Calculated properties

RuNi4Ga5 (P4/mmm)
functional: MACE-MPA-0 (machine-learned potential)
bulk modulus: 161 GPa

Si (P21/m), (010) surface, 11.5 Å film, hydrogen-capped
functional: WC
theoretical band gap: 1.40 eV
lab value: bulk Si (Fd-3m): band gap = 1.11 eV (300 K)

MgAuCu2 (P4/mmm, no. 123)
functional: LDA
density of states within about 0.4 eV of the Fermi level: 0.305 states/eV per atom

ZrTa2Si2 (P4/mbm, no. 127), (100) surface, film thickness 10.3 Å
functional: r2SCAN+D3(BJ)-ATM+SOC
theoretical band gap: 0.00 eV

CrPt2Al (P4/mmm, no. 123), neutral platinum vacancy defect, 32-atom host supercell, chemical potentials taken from the elemental phases
functional: r2SCAN
formation energy: 2.40 eV

Zr2PtNi2 (P4/mbm, no. 127)
functional: HSE06
density of states within about 0.4 eV of the Fermi level: 0.464 states/eV per atom

hexagonal-diamond germanium (P63/mmc, no. 194), substitutional platinum, 1/36 substitution
functional: r2SCAN
substitution energy: 0.35 eV

La5SiTe4 (I4/m, no. 87)
functional: r2SCAN
volume: 33.7 Å³ per atom

Ta2RuNiSi2 (R3m, no. 160), (11-20) surface, film thickness 8.1 Å
functional: HISS
theoretical band gap: 0.19 eV

CdGePAs (C2), Al substituting for Ge, 1 in 10
functional: r2SCAN
remark: doubtful
substitution energy: -0.54 eV

Fe2Co5Si (Pbam, no. 55)
functional: r2SCAN+rVV10
density of states within about 0.4 eV of the Fermi level: 0.583 states/eV per atom
spin polarisation near the Fermi level: -39.91 %
largest spin moment on one atom: 2.985 μB

LaGa2Si2 (P-3m1), (10-11) surface, 13.0 Å film
functional: r2SCAN+SOC
density of states within about 0.2 eV of the Fermi level: 0.287 states/eV per atom

BaRh2Zn (R-3m, no. 166), (10-10) surface, film thickness 7.7 Å
functional: HSE06
density of states within about 0.2 eV of the Fermi level: 0.341 states/eV per atom

ordered MgSnP1.5As0.5 (C2, no. 5), germanium substitutional on phosphorus (site 1 of 2), 1/12 substitution
functional: HSE06
remark: doubtful
theoretical widest gap near the Fermi level: 0.593 eV

TaNb2Mn3 (P4/mmm, no. 123), (110) surface, film thickness 8.6 Å
functional: HSE06
density of states within about 0.2 eV of the Fermi level: 0.349 states/eV per atom
spin polarisation near the Fermi level: -29.59 %
largest spin moment on one atom: 3.684 μB

TiAlBr2Cl4 (P-1, no. 2)
functional: PBEsol
volume: 22.4 Å³ per atom

ordered BiSbS1.5Te1.5, lead substitutional on bismuth in a sheet, 1/4 substitution
functional: SCAN+rVV10
remark: doubtful
work function: 5.44 eV

Ti3Pd2PtIn3 (P-62m, no. 189)
functional: HSE06
longitudinal speed of sound in a polycrystal: 4.680 km/s
transverse speed of sound in a polycrystal: 2.431 km/s
elastic Debye temperature: 311.7 K

PdFe3CuNi2 (P1, no. 1)
functional: EAM (force field)
elastic Debye temperature: 298.5 K

Ti3Ir4In (P4/mmm), neutral Ti vacancy (site 2 of 3), 32-atom cell
functional: r2SCAN
mean outward shift of the defect site's first shell of neighbours: 0.022 Å
largest shift of a host atom: 0.207 Å

In2AlAs3 (P63mc, no. 186), tin substitutional on indium (site 1 of 2), 1/16 substitution
functional: PBEsol
remark: doubtful
substitution energy: 0.66 eV

MnNiSe3 (R-3)
functional: PET-OMat-S (machine-learned potential)
formation energy: -0.35 eV per atom

WMoIrAg, (001) film, about 10 Å thick (on the ordered crystal's own axes), with Ta for the outermost Mo
functional: PBEsol
density of states within about 0.2 eV of the Fermi level: 0.666 states/eV per atom

Gd2B3C2 (Cmmm), (010) surface, 6.8 Å film
functional: r2SCAN
density of states within about 0.2 eV of the Fermi level: 0.310 states/eV per atom
spin polarisation near the Fermi level: -8.51 %
largest spin moment on one atom: 6.834 μB